We ran HSE06 on r2SCAN geometries on an O atom (bonded to 2 In and 2 Zn at 2.09 to 2.16 Å) in a-InGaZnO (In:Ga:Zn = 4:2:3) (quenched sample no. 3, free of defects) (remark: such values missed their lab check; a learned potential made the glass; the sign means little, as η is near 1) and found that its ¹⁷O quadrupolar coupling constant C_Q is 1.97 MHz.

When an O atom (bonded to 4 In at 2.08 to 2.23 Å) in amorphous In-Ga-Zn oxide (In:Ga:Zn = 3:1:2) (defect-free, quenched sample 2) is calculated with HSE06 on r2SCAN geometries (remark: such values missed their lab check; a learned potential made the glass), the ¹⁷O quadrupolar coupling constant C_Q is 1.15 MHz.

When an O atom (bonded to 2 In and 1 Ga at 1.87 to 2.15 Å) in a-InGaZnO (In:Ga:Zn = 2:2:1) (quenched sample no. 8, free of defects) is calculated with r2SCAN with semicore states (remark: such values missed their lab check; a learned potential made the glass), the ¹⁷O quadrupolar coupling constant C_Q is 4.92 MHz.

When an O atom (bonded to 3 In and 1 Zn; 3.85 Å from the defect) at interstitial H (charge -1; as a hydroxyl; nearest metals Ga at 2.3 Å, Zn at 2.6 Å, Ga at 2.7 Å, Ga at 3.0 Å and In at 3.6 Å) in amorphous InGaZnO4 of low density (5.24 g/cm³) is calculated with LAK on r2SCAN geometries (remark: such values missed their lab check; a learned potential made the glass; metals trap two of the electrons, and in HSE06 such forms are almost never as stable as charge +1), the ¹⁷O quadrupolar coupling constant C_Q is 3.86 MHz.

When an O atom (bonded to 2 In and 2 Zn; 2.81 Å from the defect) at interstitial H (charge +1; as a hydroxyl; nearest metals Zn at 2.4 Å, Zn at 2.6 Å, Zn at 2.6 Å, In at 2.7 Å and In at 2.8 Å) in amorphous In-Zn oxide (In:Zn = 1:2) is calculated with DFT (r2SCAN) (remark: such values missed their lab check; a learned potential made the glass), the ¹⁷O quadrupolar coupling constant C_Q is 2.26 MHz and the quadrupolar asymmetry is 0.11.

When an O atom (bonded to 2 In and 1 Zn; 3.45 Å from the defect) at interstitial H (charge +1; as a hydroxyl; nearest metals In at 2.5 Å, Ga at 2.7 Å, In at 2.7 Å, In at 2.9 Å and Ga at 2.9 Å) in a-InGaZnO (In:Ga:Zn = 2:1:2) is calculated with DFT (r2SCAN) (remark: such values missed their lab check; a learned potential made the glass), the ¹⁷O quadrupolar coupling constant C_Q is -4.75 MHz and the quadrupolar asymmetry is 0.75.

We ran LAK on r2SCAN geometries on an O atom (bonded to 2 In and 1 Ga at 1.97 to 2.07 Å) in a-InGaZnO (In:Ga:Zn = 2:1:1) (quenched sample no. 1, free of defects) (remark: such values missed their lab check; a learned potential made the glass) and found that its ¹⁷O quadrupolar coupling constant C_Q is 3.73 MHz.

We ran DFT (r2SCAN) on an O atom (bonded to 1 In and 2 Zn; 3.36 Å from the defect) at an O vacancy holding one H (charge +1; as H on metal; the missing O was bonded to 1 In, 1 Ga and 1 Zn; nearest metals Ga at 1.8 Å, In at 2.0 Å, Zn at 2.8 Å, In at 3.4 Å and Zn at 3.7 Å) in a-InGaZnO (In:Ga:Zn = 5:1:6) (remark: such values missed their lab check; a learned potential made the glass) and found that its ¹⁷O quadrupolar coupling constant C_Q is 4.75 MHz and its quadrupolar asymmetry is 0.38.

When an O atom (neighbours Ga at 1.85 Å (which has 4 O), Zn at 1.94 Å (4 O), Zn at 2.08 Å (4 O), Zn at 2.24 Å (4 O); 2.65 Å from the defect) at interstitial H (charge -1; as H on metal; nearest metals Zn at 1.6 Å, Zn at 1.7 Å, Zn at 2.9 Å, Ga at 3.0 Å and Zn at 3.2 Å) in amorphous GaZnO_x (Ga/Zn = 1/2) is calculated with LAK on r2SCAN geometries (remark: such values missed their lab check; a learned potential made the glass; usually not the lowest form at this charge), the ¹⁷O quadrupolar coupling constant C_Q is -2.64 MHz and the quadrupolar asymmetry is 0.62.

When an O atom (bonded to 2 In and 1 Ga at 1.86 to 2.12 Å) in a-InGaZnO (In:Ga:Zn = 4:1:1) (quenched sample no. 1, free of defects) is calculated with LAK on r2SCAN geometries (remark: such values missed their lab check; a learned potential made the glass), the ¹⁷O quadrupolar coupling constant C_Q is 4.66 MHz.

We ran LAK on r2SCAN geometries on an O atom (bonded to 2 In and 1 Zn at 1.99 to 2.15 Å) in amorphous InZnO_x (In/Zn = 2/1) (quenched sample no. 1, free of defects) (remark: such values missed their lab check; a learned potential made the glass) and found that its ¹⁷O quadrupolar coupling constant C_Q is 5.08 MHz.

When an O atom (bonded to 1 In, 1 Ga and 2 Zn; 3.67 Å from the defect) at interstitial H (charge -1; as a hydroxyl; nearest metals Ga at 2.3 Å, Zn at 2.6 Å, Ga at 2.7 Å, Zn at 2.9 Å and Zn at 3.3 Å) in a-InGaZnO (In:Ga:Zn = 1:3:2) is calculated with HSE06 on r2SCAN geometries (remark: such values missed their lab check; a learned potential made the glass; metals trap two of the electrons, and in HSE06 such forms are almost never as stable as charge +1), the ¹⁷O quadrupolar coupling constant C_Q is -2.80 MHz.

When an O atom (bonded to 3 In and 1 Ga; 3.82 Å from the defect) at interstitial H (charge +1; as a hydroxyl; nearest metals In at 2.6 Å, Ga at 2.8 Å, In at 2.8 Å, Ga at 3.0 Å and Ga at 3.0 Å) in amorphous InGaO_x (In/Ga = 1/1) is calculated with HSE06 on r2SCAN geometries (remark: such values missed their lab check; a learned potential made the glass; the sign means little, as η is near 1), the ¹⁷O quadrupolar coupling constant C_Q is 2.53 MHz.

When an O atom (bonded to 1 In, 1 Ga and 1 Zn; 2.90 Å from the defect) at an O vacancy (charge 0; the missing O was bonded to 2 In and 2 Ga; nearest metals In at 2.1 Å, In at 2.1 Å, Ga at 2.1 Å, Ga at 2.4 Å and In at 3.5 Å) in a-InGaZnO (In:Ga:Zn = 3:2:1) is calculated with HSE06 on r2SCAN geometries (remark: such values missed their lab check; a learned potential made the glass), the ¹⁷O quadrupolar coupling constant C_Q is 4.74 MHz.

We ran LAK on r2SCAN geometries on an O atom (bonded to 1 Ga and 2 Zn; 2.77 Å from the defect) at an O vacancy (charge 0; the missing O was bonded to 1 In, 1 Ga and 2 Zn; nearest metals Ga at 1.7 Å, Zn at 1.7 Å, In at 1.8 Å, Zn at 2.3 Å and In at 3.4 Å) in a-InGaZnO (In:Ga:Zn = 1:1:2) (remark: such values missed their lab check; a learned potential made the glass) and found that its ¹⁷O quadrupolar coupling constant C_Q is 3.61 MHz.

We ran r2SCAN with semicore states on an O atom (bonded to 1 In and 3 Zn at 1.96 to 2.17 Å) in amorphous InZnO_x (In/Zn = 1/1) (quenched sample no. 2, free of defects) (remark: such values missed their lab check; a learned potential made the glass; the sign means little, as η is near 1) and found that its ¹⁷O quadrupolar coupling constant C_Q is 2.14 MHz.

When an O atom (bonded to 2 In and 2 Zn at 1.89 to 2.28 Å) in amorphous InZnO_x (In/Zn = 5/1) (quenched sample no. 1, free of defects) is calculated with HSE06 on r2SCAN geometries (remark: such values missed their lab check; a learned potential made the glass), the ¹⁷O quadrupolar coupling constant C_Q is -2.40 MHz.

When an O atom (bonded to 3 Ga and 1 Zn; 4.00 Å from the defect) at interstitial H (charge +1; as a hydroxyl; nearest metals Ga at 2.5 Å, Zn at 2.6 Å, Ga at 2.8 Å, Ga at 3.4 Å and Zn at 3.5 Å) in amorphous Ga-Zn oxide (Ga:Zn = 5:1) is calculated with HSE06 on r2SCAN geometries (remark: such values missed their lab check; a learned potential made the glass; includes a lasting rearrangement of the glass), the ¹⁷O quadrupolar coupling constant C_Q is -1.85 MHz.

When an O atom (bonded to 2 In and 1 Ga; to 2 In, 1 Ga and 1 Zn without the defect; 3.13 Å from the defect) at an O vacancy (charge +2; the missing O was bonded to 3 In; nearest metals In at 2.4 Å, In at 2.6 Å, In at 2.9 Å, In at 2.9 Å and Zn at 3.2 Å) in a-InGaZnO (In:Ga:Zn = 10:1:1) is calculated with LAK on r2SCAN geometries (remark: such values missed their lab check; a learned potential made the glass; the sign means little, as η is near 1), the ¹⁷O quadrupolar coupling constant C_Q is 4.23 MHz.

We ran DFT (r2SCAN) on an O atom (bonded to 1 In and 3 Zn at 1.92 to 2.13 Å) in amorphous InZnO_x (In/Zn = 1/3) (quenched sample no. 1, free of defects) (remark: such values missed their lab check; a learned potential made the glass) and found that its ¹⁷O quadrupolar coupling constant C_Q is -2.96 MHz and its quadrupolar asymmetry is 0.85.

We ran DFT (r2SCAN) on an O atom (bonded to 2 Ga and 1 Zn at 1.84 to 2.02 Å) in amorphous GaZnO_x (Ga/Zn = 1/1) (quenched sample no. 2, free of defects) (remark: such values missed their lab check; a learned potential made the glass) and found that its ¹⁷O quadrupolar coupling constant C_Q is 5.33 MHz and its quadrupolar asymmetry is 0.85.

When an O atom (bonded to 2 In and 1 Ga; 3.78 Å from the defect) at interstitial H (charge +1; as a hydroxyl; nearest metals Zn at 2.5 Å, In at 2.7 Å, In at 2.7 Å, In at 2.7 Å and Zn at 2.9 Å) in a-InGaZnO (In:Ga:Zn = 2:1:3) is calculated with DFT (r2SCAN) (remark: such values missed their lab check; a learned potential made the glass; includes a lasting rearrangement of the glass), the ¹⁷O quadrupolar coupling constant C_Q is 4.50 MHz and the quadrupolar asymmetry is 0.41.

We ran DFT (r2SCAN) on an O atom (bonded to 1 In, 1 Ga and 1 Zn; 1.69 Å from the defect) at interstitial H (charge -1; as a hydroxyl; nearest metals Ga at 2.3 Å, Zn at 2.4 Å, Zn at 2.7 Å, Zn at 2.8 Å and In at 3.0 Å) in a-InGaZnO (In:Ga:Zn = 1:3:6) (remark: such values missed their lab check; a learned potential made the glass; metals trap two of the electrons, and in HSE06 such forms are almost never as stable as charge +1) and found that its ¹⁷O quadrupolar coupling constant C_Q is 2.84 MHz and its quadrupolar asymmetry is 0.87.

When an O atom (bonded to 2 In and 1 Ga; 2.41 Å from the defect) at interstitial H (charge -1; as a hydroxyl; nearest metals Ga at 2.4 Å, In at 2.5 Å, In at 2.8 Å, Ga at 2.9 Å and Ga at 3.0 Å) in amorphous InGaO_x (In/Ga = 1/2) is calculated with DFT (r2SCAN) (remark: such values missed their lab check; a learned potential made the glass; it may ionize in a larger cell; metals trap two of the electrons, and in HSE06 such forms are almost never as stable as charge +1), the ¹⁷O quadrupolar coupling constant C_Q is 5.26 MHz and the quadrupolar asymmetry is 0.31.